Computed values

V_O near the a-Al2O3/β-Ga2O3(-201) interface, 6.0 Å into the β-Ga2O3 from interface 2, at a site bonded to 4 Ga
functional: HSE06
remark: one site in one model; a metastable level; this method missed its lab check; includes rebonding
vertical level above valence band of β-Ga2O3 (charge +1 to 0): 4.74 eV
relaxation energy after the vertical transition from charge +1 to 0: 1.94 eV
vertical level above valence band of β-Ga2O3 (charge 0 to +1): 1.42 eV
relaxation energy after the vertical transition from charge 0 to +1: 1.39 eV
ΔQ (+1/0): 13.2 amu^½ Å